DFT results

Calculations on a surface O atom (bonded to Al, and to Mo of the adsorbate; 0.6 Å above the adsorbate-free surface's top heavy atom) beside the adsorbed product of the step O-H* + MoCl5 → O-MoCl4* + HCl on hydroxylated alpha-phase Al2O3 (0001) with 15.3 × 10¹⁴ bridging OH groups per cm² (coverage 0.73 per nm²) with HSE06 ΔSCF on r2SCAN+rVV10 geometries (remark: its lab check passed, but had no case like this; the product may have lower forms) yield an O 1s core-level binding energy (CLBE, from the surface's pre-adsorption vacuum level, aligned to one measured peak) of 536.02 eV and an O 1s core-level shift with respect to the substrate line of 1.86 eV.